Simulation summary

Ga4 In4 S1 Se1 Te6 in Pm
functional: DFT-PBEsol
density: 6.644 g/cm³
mean nearest-neighbour distance: 2.872 Å
cell parameter a: 7.182 Å
b lattice parameter: 4.169 Å
cell parameter along the c axis: 13.70 Å
conventional-cell β: 100.3 °

Ir2 Rh1 S8 in P-1
functional: DFT-r2SCAN
density: 6.717 g/cm³
mean nearest-neighbour distance: 2.215 Å
cell parameter a: 5.682 Å
b lattice parameter: 5.686 Å
cell parameter along the c axis: 5.693 Å
average distance d_avg from Ir to the 6 nearest atoms: 2.371 Å

Ba3 Ca1 Cd8 Sr4 in R3m
functional: DFT-r2SCAN
density: 4.348 g/cm³
mean nearest-neighbour distance: 3.175 Å
cell parameter a: 9.976 Å
cell parameter along the c axis: 22.62 Å
average distance d_avg from Ba to the 7 nearest atoms: 3.680 Å
average distance d_avg from Ca to the 7 nearest atoms: 3.475 Å

Cu2ZnGa2Se3S2 in Cm
functional: DFT-r2SCAN
density: 5.085 g/cm³
mean nearest-neighbour distance: 2.323 Å
cell parameter a: 20.04 Å
b lattice parameter: 3.887 Å
cell parameter along the c axis: 5.517 Å
conventional-cell β: 105.9 °